Computed values

cubic Y2O3 (Ia-3), Al on Y's site next to N on O's site, charge +2, spin 1/2, on the Y site with 6 O at a mean 2.28 Å, about C1 symmetry, nucleus: O with 4 Y at 2.24 to 2.34 Å, 3.07 Å from the atom with the most spin
functional: r²SCAN on HSE06 geometries
¹⁷O quadrupolar coupling constant C_Q: 0.70 MHz
net spin within the atom's Voronoi cell: 0.010 electrons

CH3CH2OH* → CH2CH2OH* + H* on Ru(0001) with 1.3 2,3-dimethylbutadiene molecules per nm² preadsorbed, 1.59 nm² cell, dmbd: 2,3-dimethylbutadiene
functional: r²SCAN+rVV10//rev-vdW-DF2
remark: the same calculation in rev-vdW-DF2 missed its lab check on clean surfaces' barriers; the clean surface's cell may differ in width
difference in gas-referenced transition-state energy between the covered and clean surfaces (covered − clean): 0.21 eV

amorphous Zr2Al2O7, one triplet O2 molecule, at one cell's lowest site, centred 1.73 Å from the nearest atom of the undisturbed glass, closest contact O to O 2.46 Å, at rest
functional: r²SCAN+rVV10
remark: a learned potential made the glass; bonds of the glass change; the search can miss sites where the gas takes an electron or reacts
highest harmonic eigenfrequency of the guest with the glass immobilised: 1480 cm⁻¹
2nd highest harmonic normal-mode frequency of the gas species with the glass network fixed: 250 cm⁻¹
harmonic wavenumber ν̃ of the 3rd highest guest mode in a rigid glass matrix: 220 cm⁻¹
harmonic vibrational frequency of the guest's 4th highest mode with the glass atoms frozen: 200 cm⁻¹
harmonic vibrational frequency of the guest's 5th highest mode with the glass atoms frozen: 160 cm⁻¹
harmonic vibrational frequency of the guest's 6th highest mode with the glass atoms frozen: 130 cm⁻¹

SiCl4 adsorbed on the Si-terminated NbSi2(10-12) surface precovered with 13.7 Si atoms/nm², 1.53 nm² cell
functional: optB88-vdW//rev-vdW-DF2
remark: the same calculation in rev-vdW-DF2 missed its lab check on clean surfaces; the layer has a lower arrangement that the search missed
adsorption energy, with more negative values meaning stronger binding: -0.58 eV
ΔΔE_ads vs. clean surface (positive = weaker binding): -0.07 eV

extra Pt atom in OSG (SiCOH) in which one quarter of the bridges are CH2, charge 0, mean over cells' lowest sites
functional: DD-PBE0 on r²SCAN geometries
remark: not checked against measurements; the glass is a bond-switching model
solution energy relative to an isolated Pt atom: -2.34 eV

amorphous In-Ga-Zn oxide (In:Ga:Zn = 5:1:3), Zn atom (neighbours O at 1.93, 1.96, 2.02 and 2.07 Å; nearest metal Zn at 3.00 Å; 3.52 Å from the defect) at interstitial H (charge +1; as a hydroxyl; nearest metals Zn at 2.4 Å, Ga at 2.4 Å, In at 2.4 Å, In at 2.5 Å and Zn at 2.6 Å)
functional: r2SCAN
remark: not checked against measurements; a learned potential made the glass; without the cell's charged background, about 0.2 eV higher per unit of positive charge; with the core hole its sign may differ
initial-state ΔBE(Zn 1s) vs. the Zn mean in the defect-free film: 0.20 eV
initial-state Zn 1s core-level shift (CLS) from the same atom's binding energy in the pristine structure: 0.41 eV

reaction Rh(MeCp)(chd)* + O* → Rh(cyclo[CH2CHCHCHCHCH])(MeCp)* + OH* on Rh(111) precovered with 7.6 O per nm², 1.57 nm² cell, chd: 1,3-cyclohexadiene
functional: optB88-vdW//rev-vdW-DF2
remark: the same calculation in rev-vdW-DF2 missed its lab check on clean surfaces' barriers; the layer has a lower arrangement that the search missed; the layer rearranges into a higher form than its reference, and a lower one may exist; the search may have missed a lower arrangement of the layer; it binds differently on the clean surface; the clean surface's cell may differ in width
difference in gas-referenced transition-state energy between the covered and clean surfaces (covered − clean): 0.27 eV

3-atom Al cluster on the bare, p(2×2)-reconstructed Ge(100) surface with buckled dimers, lowest form found, unreacted with the surface
functional: rev-vdW-DF2
remark: the same calculation in r2SCAN+rVV10 missed its lab check; may include a change of the surface itself; the intact adatom is only metastable
−E_form per atom of the adsorbed cluster, relative to isolated adatoms (positive = stable): 0.54 eV
E_(N−1) + E_1 − E_N (adsorbed clusters and isolated adatom): 0.36 eV